Simulation summary

Within r²SCAN, BaB2O4 (R-3c, #167) is found to have an elastic stiffness C11 of 121 GPa, an elastic stiffness C12 of 55.0 GPa, an elastic stiffness C13 of 25.4 GPa, an elastic stiffness C33 of 40.7 GPa, an elastic stiffness C44 of 6.5 GPa and an elastic stiffness C14 of 4.6 GPa. Sc6C2SeS3 (C2/m, #12) was studied in r²SCAN, where its elastic stiffness C44 equals 97.9 GPa, its elastic stiffness C55 equals 77.9 GPa, its elastic stiffness C66 equals 78.1 GPa, its elastic stiffness C15 equals 0.9 GPa, its elastic stiffness C25 equals -4.6 GPa and its elastic stiffness C35 equals 1.6 GPa. Y4Mg3Ru2 (P2/m) was studied in r²SCAN, where its elastic stiffness C44 equals 35.3 GPa, its elastic stiffness C55 equals 25.5 GPa, its elastic stiffness C66 equals 31.7 GPa, its elastic stiffness C15 equals 2.0 GPa, its elastic stiffness C25 equals 3.3 GPa and its elastic stiffness C35 equals 0.1 GPa. Within r2SCAN+rVV10, Nb3Br8 (R-3m, #166) is found to have an elastic stiffness C11 of 104 GPa, an elastic stiffness C12 of 27.7 GPa, an elastic stiffness C13 of 8.6 GPa, an elastic stiffness C33 of 35.3 GPa, an elastic stiffness C44 of 7.1 GPa and an elastic stiffness C14 of 0.7 GPa. Sr4As3 (Pbam) was studied in r2SCAN+rVV10, where its elastic stiffness C44 equals 25.3 GPa, its elastic stiffness C55 equals 26.6 GPa and its elastic stiffness C66 equals 26.9 GPa. Zr4As3 (I-43d) was studied in r²SCAN, where its elastic stiffness C11 equals 276 GPa, its elastic stiffness C12 equals 65.1 GPa and its elastic stiffness C44 equals 46.5 GPa. Within r2SCAN+rVV10, LaAgTe2 (P21/c, #14) is found to have an elastic stiffness C11 of 52.6 GPa, an elastic stiffness C12 of 33.4 GPa, an elastic stiffness C13 of 37.2 GPa, an elastic stiffness C22 of 90.6 GPa, an elastic stiffness C23 of 38.8 GPa and an elastic stiffness C33 of 83.9 GPa. SrN (C2/m, #12) was studied in r²SCAN, where its elastic stiffness C11 equals 75.9 GPa, its elastic stiffness C12 equals 17.2 GPa, its elastic stiffness C13 equals 27.5 GPa, its elastic stiffness C22 equals 93.6 GPa, its elastic stiffness C23 equals 25.0 GPa and its elastic stiffness C33 equals 102 GPa. Within r²SCAN, Ca4Au3Ge (I4/mmm, #139) is found to have an elastic stiffness C11 of 90.7 GPa, an elastic stiffness C12 of 33.7 GPa, an elastic stiffness C13 of 36.2 GPa, an elastic stiffness C33 of 91.1 GPa, an elastic stiffness C44 of 29.4 GPa and an elastic stiffness C66 of 14.1 GPa. Within r²SCAN, Ba4MgGe2N6 (Fddd, #70) is found to have an elastic stiffness C44 of 19.2 GPa, an elastic stiffness C55 of 14.2 GPa and an elastic stiffness C66 of 18.9 GPa. Within r²SCAN, IrAgB (Fdd2, #43) is found to have an elastic stiffness C44 of 50.1 GPa, an elastic stiffness C55 of 119 GPa and an elastic stiffness C66 of 84.7 GPa. Within r²SCAN, Rh5AuGa4 (P4/mmm, #123) is found to have an elastic stiffness C11 of 299 GPa, an elastic stiffness C12 of 157 GPa, an elastic stiffness C13 of 157 GPa, an elastic stiffness C33 of 295 GPa, an elastic stiffness C44 of 88.1 GPa and an elastic stiffness C66 of 86.7 GPa. Within r²SCAN, Eu3(BO3)2 (C2/c, #15) is found to have an elastic stiffness C44 of 33.0 GPa, an elastic stiffness C55 of 32.3 GPa, an elastic stiffness C66 of 38.2 GPa, an elastic stiffness C15 of 19.5 GPa, an elastic stiffness C25 of 21.5 GPa and an elastic stiffness C35 of 28.5 GPa. BaSr2CaTe4 (P2/m, #10) was studied in r2SCAN+rVV10, where its elastic stiffness C44 equals 30.7 GPa, its elastic stiffness C55 equals 30.7 GPa, its elastic stiffness C66 equals 22.7 GPa, its elastic stiffness C15 equals -10.6 GPa, its elastic stiffness C25 equals 10.7 GPa and its elastic stiffness C35 equals 0.0 GPa. Within r²SCAN, Zr2AgZn2 (P4/mbm, #127) is found to have an elastic stiffness C11 of 170 GPa, an elastic stiffness C12 of 80.0 GPa, an elastic stiffness C13 of 101 GPa, an elastic stiffness C33 of 138 GPa, an elastic stiffness C44 of 87.4 GPa and an elastic stiffness C66 of 59.8 GPa. YZr6Sn4 (R-3m, #166) was studied in r²SCAN, where its elastic stiffness C11 equals 147 GPa, its elastic stiffness C12 equals 72.0 GPa, its elastic stiffness C13 equals 58.3 GPa, its elastic stiffness C33 equals 211 GPa, its elastic stiffness C44 equals 31.1 GPa and its elastic stiffness C14 equals -23.8 GPa. Within r²SCAN, LaPtAl2Si (I4mm, #107) is found to have an elastic stiffness C11 of 179 GPa, an elastic stiffness C12 of 62.6 GPa, an elastic stiffness C13 of 70.9 GPa, an elastic stiffness C33 of 195 GPa, an elastic stiffness C44 of 70.6 GPa and an elastic stiffness C66 of 67.4 GPa. CrNi5 (Cmmm, #65) was studied in r²SCAN, where its elastic stiffness C11 equals 272 GPa, its elastic stiffness C12 equals 158 GPa, its elastic stiffness C13 equals 152 GPa, its elastic stiffness C22 equals 287 GPa, its elastic stiffness C23 equals 156 GPa and its elastic stiffness C33 equals 275 GPa. Eu3Al2Ge4 (C2/m, #12) was studied in r²SCAN, where its elastic stiffness C46 equals 0.3 GPa. Ba3(VO)2(PO4)4 (P-1, #2) was studied in r²SCAN, where its elastic stiffness C24 equals -8.6 GPa, its elastic stiffness C25 equals 8.8 GPa, its elastic stiffness C26 equals -18.9 GPa, its elastic stiffness C34 equals 1.7 GPa, its elastic stiffness C35 equals 1.8 GPa and its elastic stiffness C36 equals -3.5 GPa. Within r²SCAN, Ni3Si (Pm-3m, #221) is found to have an elastic stiffness C11 of 349 GPa, an elastic stiffness C12 of 187 GPa and an elastic stiffness C44 of 150 GPa. LaY7O12 (C2/c, #15) was studied in r²SCAN, where its elastic stiffness C46 equals 0.2 GPa. Within r²SCAN, YbFe4P12 (Im-3) is found to have an elastic stiffness C11 of 338 GPa, an elastic stiffness C12 of 69.1 GPa and an elastic stiffness C44 of 122 GPa. LaZrAsO (P4/nmm, #129) was studied in r²SCAN, where its elastic stiffness C11 equals 136 GPa, its elastic stiffness C12 equals 68.2 GPa, its elastic stiffness C13 equals 51.8 GPa, its elastic stiffness C33 equals 108 GPa, its elastic stiffness C44 equals 32.7 GPa and its elastic stiffness C66 equals 52.2 GPa.